Calculated properties

r2SCAN+U run on NiGeTeO6 in P-31c, no. 163 finished: mean electron effective mass = 0.35 electron masses
r²SCAN run on BaAg2Nb2O7 in Imm2 finished: mean electron effective mass = 0.77 electron masses
r2SCAN+rVV10 run on BaAl2Te4 in P4/nbm, no. 125 finished: mean electron effective mass = 0.33 electron masses
r2SCAN+rVV10 run on Ba4N2IBr in R-3m finished: mean electron effective mass = 0.57 electron masses
r²SCAN run on ScInS2 in P63/mmc, no. 194 finished: mean electron effective mass = 0.54 electron masses
r2SCAN+rVV10 run on ordered Ba0.25Sr0.75Cl2 in Pm-3m, no. 221 finished: mean electron effective mass = 0.74 electron masses
r2SCAN+rVV10 run on K2Cu2MgCl6 in C2/m finished: mean electron effective mass = 0.53 electron masses
r2SCAN+U run on Fe3Te3O9(TeO3) in P21/c finished: mean electron effective mass = 34.00 electron masses